Within DFT-r2SCAN, LiBaGdO3 (Cmcm) is found to have a band-gap shift per unit pressure of -9.0 meV/GPa, a calculated ∂E<sub>g</sub>/∂(ln V) of 0.84 eV, a calculated V(∂E<sub>g</sub>^dir/∂V) of 0.70 eV, a volume scaling exponent of the magnetic moment of 0.02 and a bulk modulus under hydrostatic loading of 93.6 GPa.